Within DFT-r2SCAN, Zn3Al24O40 in Cm, #8 is found to have a shear modulus of 102 GPa and an elastic modulus of 263 GPa. Within DFT-r2SCAN, CsSbF6 in R-3, #148 is found to have a shear modulus of 7 GPa and an elastic modulus of 18 GPa. Sc3MgRu2 in P4/mmm, #123 was studied in DFT-PBEsol, where its shear modulus equals 44 GPa and its elastic modulus equals 112 GPa. Pb3GeTe4 in Pm-3m, #221 was studied in r2SCAN+rVV10, where its shear modulus equals 30 GPa and its elastic modulus equals 74 GPa. Within r2SCAN+rVV10, GeSbSe in C2/m, #12 is found to have a shear modulus of 15 GPa and an elastic modulus of 38 GPa. Within DFT-r2SCAN, Cd24Zn7RuO32 in Cm, #8 is found to have a shear modulus of 20 GPa and an elastic modulus of 57 GPa. KV3O7 in Pmmn was studied in DFT-r2SCAN, where its shear modulus equals 26 GPa and its elastic modulus equals 62 GPa. Within r2SCAN+rVV10, Zr8O2N in P-3m1, #164 is found to have a shear modulus of 37 GPa and an elastic modulus of 102 GPa. MgPdAl6 in P4/mmm, #123 was studied in DFT-r2SCAN, where its shear modulus equals 33 GPa and its elastic modulus equals 86 GPa. Sr5Bi3O12 in P-1, #2 was studied in DFT-r2SCAN, where its shear modulus equals 54 GPa and its elastic modulus equals 140 GPa. Mg15Al in P-6m2, #187 was studied in DFT-r2SCAN, where its shear modulus equals 23 GPa and its elastic modulus equals 59 GPa. Within r2SCAN+rVV10, Ba2Ag2Te3 in C2/m, #12 is found to have a shear modulus of 17 GPa and an elastic modulus of 45 GPa. Ca5Sn2 in Cccm, #66 was studied in DFT-r2SCAN, where its shear modulus equals 19 GPa and its elastic modulus equals 48 GPa. Within DFT-r2SCAN, Mg2PdCd2 in I4/mmm, #139 is found to have a shear modulus of 25 GPa and an elastic modulus of 67 GPa. NaLuS2 in R-3m, #166 was studied in r2SCAN+rVV10, where its shear modulus equals 38 GPa and its elastic modulus equals 94 GPa. Ba6La2Fe4O15 in Cc, #9 was studied in DFT-r2SCAN, where its shear modulus equals 41 GPa and its elastic modulus equals 107 GPa. Mo3Co3C in Fd-3m was studied in DFT-r2SCAN, where its shear modulus equals 102 GPa and its elastic modulus equals 269 GPa. LaCu4Al2 in Pnma, #62 was studied in DFT-r2SCAN, where its shear modulus equals 40 GPa and its elastic modulus equals 106 GPa. Sc6WO12 in R-3, #148 was studied in r2SCAN+rVV10, where its shear modulus equals 84 GPa and its elastic modulus equals 220 GPa. Nb4GaC2 in Cmcm was studied in DFT-PBEsol, where its shear modulus equals 109 GPa and its elastic modulus equals 283 GPa. Bi2TeS2 in R3m, #160 was studied in r2SCAN+D4, where its shear modulus equals 19 GPa and its elastic modulus equals 47 GPa. Ba3Bi2Se6 in C2/m was studied in r2SCAN+rVV10, where its shear modulus equals 17 GPa and its elastic modulus equals 46 GPa. Within DFT-r2SCAN, Mn3WO6 in R3 is found to have a shear modulus of 49 GPa and an elastic modulus of 132 GPa. TiCd5 in Cmmm, #65 was studied in DFT-r2SCAN, where its shear modulus equals 30 GPa and its elastic modulus equals 78 GPa. Within r2SCAN+rVV10, CsPbIBr2 in Pnma is found to have a shear modulus of 7 GPa and an elastic modulus of 19 GPa. TaNbSe in P4/nmm, #129 was studied in DFT-r2SCAN, where its shear modulus equals 41 GPa and its elastic modulus equals 102 GPa. Sc3Rh3SiP2 in P-62m, #189 was studied in DFT-r2SCAN, where its shear modulus equals 81 GPa and its elastic modulus equals 209 GPa. Within r2SCAN+rVV10, YRu2 in P63/mmc is found to have a shear modulus of 43 GPa and an elastic modulus of 121 GPa. Ra5Nb4O15 in P-3m1, #164 was studied in DFT-r2SCAN, where its shear modulus equals 56 GPa and its elastic modulus equals 145 GPa. Ta2Si in I4/mcm, #140 was studied in DFT-r2SCAN, where its shear modulus equals 124 GPa and its elastic modulus equals 315 GPa. TaMoO4 in Cmmm, #65 was studied in r2SCAN+U, where its shear modulus equals 87 GPa and its elastic modulus equals 231 GPa. orthorhombic perovskite SrPbO3 was studied in DFT-r2SCAN, where its shear modulus equals 57 GPa and its elastic modulus equals 148 GPa.